Calculations on a Si dangling bond (backed by three Si, a centre of the Pb family) near the interface of SiO2 on a Si(110) substrate (0.7 Å into the Si from interface 2, total charge 0, reaction: Si• + H2O → Si-OH + H) with HISS (remark: one path at one site in one model; the bonds that change differ from those named; the released atom ends up bonded, not free; not checked against measurements) yield an energy of the transition state with respect to the neutral dangling bond plus free H2O of 1.38 eV.
With LC-ωPBE, we obtain for a Si dangling bond (backed by three Si, a centre of the Pb family) near the interface of Si2N2O on Si(001) (0.8 Å into the Si from interface 1, total charge 0, reaction: Si• + H2O → Si-OH + H) (remark: one path at one site in one model; the bonds that change differ from those named; the released atom ends up bonded, not free; not checked against measurements) an energy of the transition state with respect to the neutral dangling bond plus free H2O of 1.20 eV.